Compound & Space group & System & Theory & Formation energy [eV per atom] & lab value \\
\hline
orthorhombic Sr$_2$TaN$_3$ & Cmc2$_1$ & - & r2SCAN & -1.36 & - \\
orthorhombic CaRhIn$_2$ & Cmcm & - & r2SCAN & -0.63 & - \\
CaNi2Bi2 & P4/nmm & - & r2SCAN & -0.25 & - \\
CsPd2As2 & P4/mmm & - & r2SCAN & -0.44 & - \\
triclinic Li$_8$Tc$_6$O$_{25}$ & P1 & no spin & r2SCAN & -1.79 & - \\
tetragonal Mg$_3$Zn$_2$As$_2$Te$_2$ & P$\bar{4}$m2 & - & r2SCANh & -0.68 & - \\
orthorhombic Lu$_{12}$Ni$_5$Al$_2$ & Imm2 & - & r2SCAN & -0.32 & - \\
hexagonal CaZnSn & P$\bar{6}$m2 & - & r2SCAN & -0.54 & - \\
orthorhombic chromium(II) fluoride & Pbcn & - & r2SCAN+U+rVV10 & -2.68 & CrF2 (P21/c): formation enthalpy -778 kJ/mol (298 K) \\
cubic Nd$_3$Pt$_3$Sb$_4$ & I$\bar{4}$3d & - & r2SCAN+rVV10 & -1.15 & - \\
hexagonal Hf$_6$FeGa$_2$ & P$\bar{6}$2m & no spin & r2SCAN & -0.32 & - \\
hexagonal Cs$_3$MnS$_4$ & P$\bar{6}$ & - & r2SCAN+rVV10 & -1.12 & - \\
triclinic Ni$_2$Mn$_5$O$_{12}$ & P$\bar{1}$ & - & PBE & -1.47 & - \\
monoclinic IrSCl$_3$ & C2 & - & r2SCAN+rVV10 & -0.63 & - \\
YNi2B2C & I4/mmm & - & r2SCAN & -0.56 & - \\
tetragonal Sm$_2$SiO$_4$Te & P4/nbm & - & PBE & -2.71 & - \\
monoclinic CoPt$_3$Sn$_2$Se$_{12}$ & P2/m & - & r2SCAN+rVV10 & -0.41 & - \\
TlAg4CuSe3 & P2 & - & r2SCAN & -0.18 & - \\
orthorhombic MgBeH$_4$ & Cmcm & - & r2SCAN & -0.17 & - \\
orthorhombic manganese(II) oxide & Pbca & - & HSE06 & -1.89 & MnO (rock-salt, Fm-3m): formation enthalpy -384.8 kJ/mol (298 K) \\
monoclinic LiAuI$_4$ & P2$_1$/c & - & PBE & -0.45 & - \\
orthorhombic FeV$_2$O$_6$ & Pnnm & - & r2SCAN & -2.27 & FeV2O6 (phase not stated): formation enthalpy -1899 kJ/mol (298 K) \\
cubic Ti$_6$PtGe & F4$_1$32 & - & r2SCAN & -0.59 & - \\
orthorhombic LiLuO$_2$ & Pbca & - & r2SCAN & -3.15 & - \\
tetragonal NdAc$_3$Fe$_4$O$_{12}$ & P4$_2$/mmc & - & r2SCAN+U & -2.82 & - \\
As3S6Br & P1 & - & r2SCAN+D4 & -0.07 & - \\
monoclinic NaYZrS$_4$ & P2/m & - & r2SCAN & -1.95 & - \\
rhombohedral RbNi$_4$O$_6$ & R$\bar{3}$m & - & r2SCAN+rVV10 & -1.18 & - \\
LaIrIn2 & Cmcm & - & r2SCAN & -0.70 & - \\
tetragonal LiCa$_4$Ge$_3$ & I4/mcm & - & r2SCAN & -0.65 & - \\
triclinic V$_4$Os$_2$BeSi & P1 & - & r2SCAN & -0.44 & - \\
Na2CdO2 & C2/c & - & HSE06 & -1.18 & - \\